Computed values

Within transition-state theory on ωB97M-V//r²SCAN+rVV10, the reaction Ru(tmm)(CO)3 → Ru(tmm)(CO)2* + CO (Ru(tmm)(CO)3 = tricarbonyl(trimethylenemethane)ruthenium) at a full inhibitor layer of trimethoxy(phenyl)silane (bound by SiPh(OMe)3 + H* → SiC8H11O2* + CH4O; 2.1 per nm²) on amorphous SiO2 with 4.1 OH/nm² (1.45 nm² surface unit cell, gas-phase pressure of 10 Pa) (remark: not checked against measurements; one patch of a glass that a learned potential made; the slab has a lower form; with estimated vibrations) is found to have a log₁₀ of the net reaction rate per surface site (s⁻¹) at 150 °C, side reactions ignored of -19.3, a log₁₀ of the net reaction rate per surface site (s⁻¹) at 250 °C, side reactions ignored of -15.9 and a log₁₀ of the net reaction rate per surface site (s⁻¹) at 350 °C, side reactions ignored of -13.6.